r2SCAN meta-GGA predicts that Cu4Ag2PdIn3Sn2 (Pm) (+3% strain applied along the [001] axis) has a maximum distance from Sn to its first-shell neighbors of 3.284 angstrom and a mean lateral strain ε_lat of -1.026 %. r2SCAN+rVV10 gives SnBr2 (Pnma) (-3% strain applied along the [001] axis) a maximum distance from Sn to its first-shell neighbors of 3.828 angstrom and a mean lateral strain ε_lat of 1.141 %. r2SCAN meta-GGA gives Pb2Sn2S3Te (Pmm2) (-3.6% strain applied along the [100] axis) a maximum distance from Sn to its first-shell neighbors of 3.335 angstrom and a mean lateral strain ε_lat of 1.433 %. r2SCAN meta-GGA gives Ti3Sn (Pmmn) a maximum distance from Sn to its first-shell neighbors of 3.065 angstrom. r2SCAN meta-GGA predicts that Hf4ZrSnN8 (Amm2) (+2.4% strain applied along the [010] axis) has a maximum distance from Sn to its first-shell neighbors of 2.412 angstrom and a mean lateral strain ε_lat of -0.372 %. HSE06+D3 predicts that SnO (Cmce) has a maximum distance from Sn to its first-shell neighbors of 2.405 angstrom. DFT (PBEsol) gives CuCo2Sn2 (Pmma) (-0.8% (100) biaxial strain) a maximum distance from Sn to its first-shell neighbors of 2.766 angstrom and a strain component in the direction normal to (100) of 0.578 %. r2SCAN+rVV10 gives SnC6Si (Amm2) (-1% uniaxial strain along [010]) a maximum distance from Sn to its first-shell neighbors of 2.213 angstrom and a mean lateral strain ε_lat of 0.282 %. DFT (PBEsol) gives SnAu2SbBi2 (Cm) (4 GPa) a maximum distance from Sn to its first-shell neighbors of 3.411 angstrom and a (V − V_0)/V_0 of -4.819 %. r2SCAN meta-GGA gives Cu7Sn3 (C2/m) (-1.5% uniaxial strain along [001]) a maximum distance from Sn to its first-shell neighbors of 3.102 angstrom and a mean lateral strain ε_lat of 0.676 %. r2SCAN meta-GGA predicts that Cd2Sn2SiO8 (C2/m) (5 GPa) has a maximum distance from Sn to its first-shell neighbors of 2.265 angstrom and a (V − V_0)/V_0 of -4.547 %. r2SCAN meta-GGA predicts that Rh7Sn3 (C2/m) (-1.5% strain applied along the [010] axis) has a maximum distance from Sn to its first-shell neighbors of 3.180 angstrom and a mean lateral strain ε_lat of 0.569 %.